Within r2SCAN with half a core hole, an O atom (neighbours Zn at 1.99 Å (which has 5 O), In at 2.15 Å (6 O), In at 2.18 Å (5 O), Zn at 2.50 Å (5 O)) in InGaZnO$_4$ (amorphous, quench rate = 270 K/ps) (quenched, defect-free, sample ID 2, 1 eV broadening applied, energy calibrant: measured ZnO peak) (remark: such values missed their lab check; a learned potential made the glass) is found to have a position of the 5th of 5 absorption peaks at the O K edge of 544.4 eV.